- RhTiTe4 (C2/m): r²SCAN+rVV10 energy of exfoliation 22.0 meV Å⁻², E_exfoliation 86 meV atom⁻¹, Fermi-level DOS of the isolated layer 0.39 per eV per atom, work function of the layer 4.93 eV, vertical distance between the top and bottom atoms of a layer 3.47 Å
- BAs, Ti migration by the interstitial mechanism, zinc-blende, charge 0, unpaired electrons: 2: hybrid DFT (HSE06) (remark: this method missed its lab check) ΔEm for three-dimensional migration 2.97 eV
- podlesnoite (BaCa2(CO3)2F2), Cl substituting for O, at (x, y, z) = (0.14, 0.63, 0.25), Wyckoff 8g: r²SCAN with HSE06 band edges number of unpaired electrons per defect of charge +1 0.00, number of unpaired electrons per defect of charge 0 1, number of unpaired electrons per defect of charge -1 0.00
- CaPbBr4 (C2/m): r²SCAN+rVV10 monolayer IP 7.20 eV, monolayer electron affinity 3.40 eV, vertical distance between the top and bottom atoms of a layer 3.29 Å, monolayer strain on release from the crystal -0.2 %, interlayer spacing in the crystal 6.25 Å, shortest interlayer contact distance d_min 3.84 Å
- MnCoxNi1−xSi (x = 0.25) (Pnma), statistically disordered mixed crystal: DFT (r2SCAN) average volume per atom 12 Å³/atom
- double perovskite Ba2YSbO6(110) surface, 2 O termination above Ba2YSbO2, from the bulk band edges: DFT (r2SCAN) ionization potential (IP) 6.0 eV
- Ba3NF3(100) surface (P2_1/m), F termination above Ba, from the bulk band edges: DFT (r2SCAN) ionization potential (IP) 2.3 eV
- In3VO6(21-34) surface (R-3), InO termination above InO and O: DFT (r2SCAN) outward displacement of the outermost In atoms relative to the slab centre -0.06 Å, outward displacement of the outermost O atoms relative to the slab centre -0.10 Å
- NaCl-type HoS: DFT (r2SCAN) distance between the nearest holmium and sulfur atoms 2.74 Å
- Sr2CdAs2(100) surface (Cmc2_1), Sr2CdAs2 termination above Sr2CdAs2: r²SCAN+rVV10 specific surface energy 1.1 J/m^2
- m-HfO2, interstitial Li paired with N substituting for O: hybrid DFT (HSE06) metastable (0/-) acceptor level above the valence band 5.65 eV, metastable (0/-) acceptor level below the conduction band 0.04 eV
- ZnSnSbP(010) surface (Cc), Zn termination above P: r²SCAN+rVV10 outward displacement of the outermost Zn atoms relative to the slab centre -0.62 Å
- W2NiB2(001) surface (Immm), W termination above W: DFT (r2SCAN) WF 4.8 eV
- ZB InP, P vacancy paired with N substituting for P: hybrid DFT (HSE06) M_tot (q = +3) 0 μ_B, M_tot (q = +1) 0 μ_B, M_tot (q = -1) 0 μ_B
- Sr2In2O5 (C2/m), O vacancy, site 2a at 0 0 0, in the growth that favours it most: r²SCAN with HSE06 band edges formation energy for EF in the middle of the band gap -0.97 eV
- ordered BeSiAs1.5P0.5(11-1) surface (C2), BeSiAsP termination above BeAs, from the bulk band edges: DFT (r2SCAN) ionization potential (IP) 5.4 eV
- La2GaN3(001) surface (C2/c), N termination above La, from the bulk band edges: DFT (r2SCAN) electron affinity (EA) 2.1 eV
- SnTaO3 (C2), Sn vacancy, Wyckoff site 2a, x = 0, y = 0.33, z = 0: r²SCAN with HSE06 band edges (remark: further charges may be stable; From another starting structure this defect rearranged the whole cell, so a lower form exists, its energies are upper limits, and its levels may be wrong) (2+/+) double donor level above the valence band 0.06 eV, (2+/+) double donor level below the conduction band 0.00 eV, (+/0) donor level above the valence band 0.06 eV, (+/0) donor level below the conduction band 0.00 eV
- C2H10Ga2Ge4N2O12 (P-1), (-111) surface, ending in Ga over O, from the bulk band edges: hybrid DFT (HSE06) ionization potential (IP) 8.8 eV
- CuMg2InS4 (I-42m), (101) surface, ending in half a plane of Cu over S, from the bulk band edges: DFT (r2SCAN) electron affinity (EA) 4.0 eV
- Ba3YB9O18 (P6_3/m), neutral Ba vacancy, 2a position, fractional coordinates 0, 0, 0.25, barium-rich environment: DFT (r2SCAN) ΔEf without atomic relaxation 12.60 eV, ΔM_tot 1.9 μ_B
- Ruddlesden-Popper SrLa2Al2O7 (I4/mmm), interstitial H, in the growth that favours it most: r²SCAN with HSE06 band edges formation energy E_f of the defect with charge +1 for a Fermi level at the top of the valence band -1.09 eV, formation energy E_f of the defect with charge -1 for a Fermi level at the top of the valence band 4.83 eV
- A15 Nb3Al(100) surface, Nb termination above Nb2Al and, on the other side, Nb2Al termination above Nb: DFT (r2SCAN) mean surface excess energy per unit area 2.24 J/m^2, tensile surface stress averaged over both faces and all in-plane directions 2.2 N/m
- AgCu2TaSe4 (P-42m), Sm substituting for Ag: hybrid DFT (HSE06) (remark: 4f levels left out) (2+/+) double donor level above the valence band 0.73 eV, (2+/+) double donor level below the conduction band 1.58 eV, (+/0) donor level above the valence band 1.57 eV, (+/0) donor level below the conduction band 0.74 eV, (0/-) acceptor level above the valence band 2.17 eV, (0/-) acceptor level below the conduction band 0.14 eV